monoclinic BiSbSeTe2 (space group C2/m, monoclinic), two-dimensional structure, 2L | DFT-HSE06 | calculated E_g (direct): 0.845 eV